First-principles data

* Rh₃TiZr₂ (space group No. 123): r²SCAN density 8.99 g cm⁻³, decomposition energy ΔE_d (compound minus competing phases) 90 meV/atom, E_coh 6.19 eV per atom, Fermi-level density of states 0.93 per eV per atom
* Cu2ZnSnSe2S2 (space group Fmm2), (100) surface: r²SCAN+rVV10 surface energy σ 0.59 J/m²